First-principles data

| crystal | case | method | remark | theoretical gap of the cell at Γ (before the molecule comes) [eV] |
|---|---|---|---|---|
| amorphous-phase InGaZnO<sub>4</sub> | reaction In-O + HCl → In-Cl + H-O of one molecule with one In-O bond, one representative 2.15 Å In–O bond, attacked In bonded to 5 O, leaving O bonded to 1 Ga, 1 Zn and 2 In at 105°, 106° and 120° to the bond | PBE0-D3(BJ) on r2SCAN+rVV10 geometries | a learned potential made the glass | 3.24 |